Computed values

amorphous SiO2 with 4.1 OH per nm², C atom (in C2H8NOSi; bonded to 3 H and N; one of 2 alike) of the adsorbed product of the step O-SiH(NMe2)2* + H2O → O-SiH(NMe2)(OH)* + HNMe2 (earlier: SiH(NMe2)3 binds at O-H and loses NMe2 as HNMe2), coverage 0.69 per nm²
functional: HSE06 ΔSCF on r2SCAN+rVV10 geometries
remark: not checked against measurements; one small patch, and a learned potential made the glass; the surface is metastable, as it has a lower form; the product may have lower forms
C 1s BE shift relative to C coordinated to 3 H and one N in tris(dimethylamino)silane (TDMAS) vapor: 0.24 eV

the gas-phase dissociative ionization e⁻ + Pt(acac)2 → Pt(acac)⁺ + acac + 2 e⁻, acac: acetylacetonato
functional: r2SCAN-D4//ωB97X-D3(BJ)
remark: not checked against measurements
reaction threshold energy from thermochemistry at 0 K: 11.86 eV

single Sn atom on freestanding 1T-TiS2 monolayer with one S vacancy in the top S layer, deposited from above, final relaxed position
functional: r2SCAN+rVV10
atoms-in-molecules (AIM) charge on Sn: 0.59 e
shortest tin–sulfur distance: 2.63 angstrom
shortest tin–titanium distance: 3.17 angstrom

clean (110) surface of tungsten, HfCl4 adsorbed on a full inhibitor layer of benzotriazole (bound by benzotriazole → C6H5N3*; 2.0 per nm²), surface cell area 1.48 nm², p = 10 Pa
functional: transition-state theory on optB88-vdW//r2SCAN+rVV10
remark: not checked against measurements; with estimated vibrations
log10 of the equilibrium fractional coverage by the intact molecule at 250 °C, ignoring reactions: -1.5

dicobalt hexacarbonyl tert-butylacetylene adsorbed on bare bixbyite In2O3(111), molecularly adsorbed at 0.56 per nm²
functional: r2SCAN+rVV10
remark: not checked against measurements; at best metastable, as a reacted form is lower in r2SCAN+rVV10; a bond of the surface opens
Ead (negative values indicate attraction to the surface): -1.77 eV

interstitial F in amorphous Ga2O3, at a site where it rests at charge -1 as a fluoride ion, with F bonded to Ga at 2.03 Å, Ga at 2.08 Å, Fermi level at the conduction band minimum, against ½F2
functional: r2SCAN
remark: a learned potential made the glass; not checked against measurements; one site in one model
defect formation energy E^f[X^q] for q = -1: -3.48 eV

amorphous indium-gallium oxide (3:1 In:Ga), In atom (bonded to 5 O at 2.03 to 2.25 Å), sample 3, generated by quenching, no defect introduced
functional: HSE06 on r2SCAN geometries
remark: such values missed their lab check, which had only other elements; a learned potential made the glass
indium-115 quadrupolar coupling C_Q: 401 MHz

gas-phase electron-impact dissociative ionization AlCl(NH2) + e⁻ → NH2⁺ + AlCl + 2e⁻
functional: PBE0-D3(BJ)//ωB97X-D3(BJ)
remark: not checked against measurements
reaction threshold energy from thermochemistry at 0 K: 13.61 eV

gas-phase dissociation GaMe2Br⁻ → GaMeBr + CH3⁻
functional: ωB97M-V//ωB97X-D3(BJ)
remark: not checked against measurements
ΔE_diss(0 K): 3.62 eV

boron-doped wurtzite Al0.75Sc0.25N (8.33% of cation sites), (0001) film, -3% epitaxial strain, one Al32Sc12B4N48 SQS supercell
functional: r2SCAN+rVV10
remark: not checked against measurements
basal-plane static dielectric constant at fixed strain: 9.89
static dielectric constant along c at fixed strain: 11.08

Si–O bond cleavage in Si(OH)3-OSiH3 (a cluster model of SiO2) by HF2⁻ in aqueous solution, no further explicit waters, etchant at 1 mol/L, associative path
functional: ωB97M-V/SMD//B3LYP-D4
remark: this method missed its lab check; with so few waters the separated reactants lie too high, so the etchant seems too reactive
ΔG‡ at 25 °C (maximum rise in G from the reactants or any prior minimum): 35.7 kJ/mol
log10 of the per-bond transition state theory rate in s⁻¹ at 25 °C in 1 M etchant: 6.5
log k2 (Eyring, per bond, k2 in M⁻¹ s⁻¹, 25 °C, infinite dilution): 7.9

BCl3 on hydroxyl-covered wurtzite ZnO(0001), bridging OH density 5.6 nm⁻², molecularly adsorbed at 0.92 per nm²
functional: RPBE-D3//r2SCAN+rVV10
remark: not checked against measurements; the slab has an unscreened polarization field; at best metastable, as a reacted form is lower in r2SCAN+rVV10; a bond of the surface opens
Ead (negative values indicate attraction to the surface): -2.44 eV

N dangling bond (back-bonded to two Si atoms) with added H near the Si2N2O/Si(001) interface, 4.7 angstroms inside the Si2N2O (amorphous) from interface 2
functional: r2SCAN
remark: one site in one model; a lower structure may be missing; not checked against measurements
passivation energy E_pass vs. molecular H2 (EF = Ev + Eg/2 of Si, exothermic if negative): -1.78 eV

excess chlorine atom in a-TaN, in one cell, at the highest saddle of the easiest endless path, with nearby atoms Ta 2.36, Ta 2.38, N 2.44, Ta 2.44, N 2.50, N 2.57, N 2.64, N 2.68, Ta 2.69 Å away, without zero-point energy
functional: r2SCAN
remark: not checked against measurements; the glass itself settled at a site, which makes this unsure; the glass itself settled at a saddle, which makes this unsure; a most stable site has a host atom moved to another place, and a lower one may have been missed; for H in metallic glasses such barriers are mostly above the measured ones; a learned potential made the glass
Ea for diffusion: 4.14 eV

thorium at the coincidence interface joining Ir(111) to bcc Ta(110), areal solute density 1/0.77 nm⁻², commensurate 6:5 surface cells, θ = 19.5°, ε(Ta) = 0.8%, -1.3%
functional: r2SCAN
remark: this method missed its lab check; an idealized interface, with no sites tried inside the Ta; the conductor would break within itself first
Rice-Wang change in work of separation per solute atom, solute on the Ir fracture surface (negative if embrittling): -3.74 eV
change in the Griffith work of interfacial separation due to the solute (solute on the Ir fracture surface): -0.78 J m-2

Ti(CH3)(NH2)Cl3 adsorbed on N/Ti-terminated TiN(100)
functional: rev-vdW-DF2
net atoms-in-molecules (AIM) charge of the adsorbate: -1.05 e
Δφ on adsorption at 1.07 nm² per adsorbate: 1.41 eV
highest harmonic vibrational frequency of the adsorbate: 3448 cm-1

pristine rhodium (111) substrate, S atom (in C4H4S; bonded to C, and to 2 Rh of the surface) of reacted thiophene (rearranged), areal coverage of 1.01 per square nanometer
functional: PBEsol ΔSCF on r2SCAN+rVV10 geometries
remark: not checked against measurements; other products may be lower
core-level S 2p3/2 binding-energy shift (relative to S bonded to 2 C in gaseous thiophene, after adding the adsorbate-free surface's work function): -2.10 eV

an O vacancy near the interface of amorphous Al2O3 on amorphous In3GaZn2O8, 0.1 Å into the amorphous In3GaZn2O8 from interface 1, at a site bonded to 1 Al + 1 Ga + 1 In
functional: TASK
remark: one site in one model; a lower structure may be missing; the same calculation in HSE06 missed its lab check
effective correlation energy U_eff at charge state +1: -1.33 eV

decomposition of chemisorbed or physisorbed AlCl₂I to surface-bound AlClI and Cl on Al/Rh-terminated RhAl(110)
functional: RPBE//rev-vdW-DF2
remark: the saddle has no imaginary mode on a rigid slab
ETS relative to the gas-phase reactant: -1.21 eV

amorphous In-Ga-Zn-O (In:Ga:Zn = 1:1:2), O atom (bonded to 2 Ga and 1 Zn; 3.90 Å from the defect) at interstitial H (charge +1; as a hydroxyl; nearest metals Ga at 2.3 Å, Zn at 2.4 Å, Zn at 2.5 Å, Zn at 2.6 Å and In at 3.1 Å)
functional: LAK on r2SCAN geometries
remark: such values missed their lab check; a learned potential made the glass; the sign means little, as η is near 1
¹⁷O C_Q: 3.54 MHz

one W atom on free-standing monolayer 1H-WS2 with a vacancy of one W and three of its S neighbours (cut from the upper face), transition-state structure for through-plane migration across the sheet
functional: r2SCAN+rVV10
remark: the spin state depends on the k-mesh; the top is a crossing of two electronic states
Hirshfeld spin moment of W: 0.00 μB
total magnetic moment: 0 μB

gadolinium-doped wurtzite AlN (4.17% of cation sites), cell and ions relaxed to zero stress, single Al46Gd2N48 SQS cell
functional: r2SCAN
vL along c at constant D: 10.32 km s⁻¹

amorphous phase of InGaZnO4 (3 K/ps quench), O atom (bonded to 1 In and 2 Ga at 1.84 to 2.28 Å), sample 5, generated by quenching, no defect introduced
functional: r2SCAN with semicore states
remark: such values missed their lab check; a learned potential made the glass
¹⁷O C_Q: 4.51 MHz

isolated Ir adatom at the A step of stepped Ru(0001) (square microfacet)
functional: transition-state theory on PBEsol
remark: the same calculation in r2SCAN+rVV10 missed its lab check on barriers; the prefactor is assumed, and may be tenfold off
exchange rate per path for step descent at 25 °C: 700 s⁻¹
exchange rate per path for step descent at 100 °C: 59000 s⁻¹
exchange rate per path for step descent at 250 °C: 9.4e+06 s⁻¹
exchange rate per path for step descent at 400 °C: 1.6e+08 s⁻¹

rock salt-type GaN:Yb (25% of cations), cell and ions relaxed to zero stress, single Ga36Yb12N48 SQS cell
functional: HSE06 on r2SCAN+rVV10 geometries
remark: this method missed its lab check; 4f levels left out
calculated band-gap energy (counting any defect levels): 2.67 eV

F-43m SiGe with [Al_Si] = 1.5×10²¹ cm⁻³ (6.25% of Si sites), ordered alloy, periodic dopants in charge state q = 0, undoped lattice parameters from r2SCAN, w/o SOC
functional: HSE06 on r2SCAN geometries
remark: not checked against measurements
E_VBM − EF (pristine host, rigid bands, equal hole concentration): 0.446 eV
DOS at the Fermi level in the rigid-band approximation (undoped host, same hole density): 5.4e+21 per eV per cm³

AlMe2Cl adsorbate on pristine NiO(100), molecularly adsorbed at 0.73 per nm²
functional: r2SCAN+rVV10
remark: not checked against measurements; no Hubbard U; counts from the monomer, though the vapour can be largely dimers
Ead (negative values indicate attraction to the surface): -2.59 eV

gaseous SiH3Cl, name: chlorosilane
functional: ωB97M-V//ωB97X-D3(BJ)
cation relaxation energy (E_relaxed − E_neutral geometry): -0.36 eV

diamond (carbon), interstitial Mo atom (Mo_i), zero net charge
functional: HSE06
remark: from a small supercell, whose images affect the defect strongly
distance between Mo and its nearest C neighbour: 1.73 angstrom
spring constant for stretching between molybdenum and the closest carbon atom: 46.2 eV/Å²
Mo–C distance (2nd to 4th nearest C atoms): 1.82 angstrom
bond-stretching force constant between molybdenum and each of its 2nd to 4th closest carbon atoms: 36.3 eV/Å²
Mo–C distance (5th nearest C atom): 1.97 angstrom
spring constant along the line from molybdenum to the 5th closest carbon atom: 20.8 eV/Å²

layered hexagonal (held flat) AlN with Ca on 25% of the cation sites and Zr on 25% of the cation sites, stress-free, one quasi-random Al24Ca12Zr12N48 cell
functional: PBEsol
remark: not checked against measurements
energy referenced to the wurtzite polymorph: 72.2 meV per formula unit

Cu (copper) (space group Fm-3m), Nb_Cu at the (111) CTB
functional: r2SCAN
remark: this method missed its lab check
change in fault energy per 1% of sites, estimated for a dilute random solid solution: 1.5 mJ/m²

m-hafnium(IV) oxide, O interstitial (O_i), minimum-energy configuration at every charge state
functional: r2SCAN
remark: the supercell may bias an open shell's anisotropy; not checked against measurements
minimum principal component of the elastic dipole tensor, charge state +1, Fermi level at the valence band maximum (positive for expansion): 1.1 eV
elastic dipole tensor, middle principal component, q = +1, EF at VBM, positive if the defect expands the lattice: 11.4 eV
highest principal component of the elastic dipole tensor, P_max (charge state +1, Fermi level at the valence band maximum, positive for expansion of the host): 13.2 eV